Simulation summary

Calculations on a fluorine atom occupying an oxygen lattice site complexed with a missing germanium atom in alpha-quartz GeO2 (space group P3121) (charge 0, spin 1/2, about C1 symmetry, nucleus: Ge with 4 O at 1.74 to 1.77 Å, 1.77 Å from the atom with the most spin) with PBEsol on HSE06 geometries (remark: the isotropic part lacks core polarization) yield an isotropic component of the germanium-73 hyperfine tensor of 25.3 MHz and a ⁷³Ge anisotropic hf coupling A_aniso (A∥ = A_iso + 2A_aniso) of -0.51 MHz.
With PBEsol on HSE06 geometries, we obtain for As on Ge's site next to a vacancy of Ge in diamond-cubic Ge (space group Fd-3m) (at the measured lattice, charge 0, spin 1/2, about Cs symmetry, nucleus: Ge with 4 Ge at 2.45 to 2.46 Å, 4.18 Å from the atom with the most spin) (remark: probably depends on the cell's size; sensitive to the k-mesh; rough, as it's sensitive to the k-mesh; the isotropic part lacks core polarization) an isotropic component of the germanium-73 hyperfine tensor of -4.95 MHz and a ⁷³Ge anisotropic hf coupling A_aniso (A∥ = A_iso + 2A_aniso) of -1.62 MHz.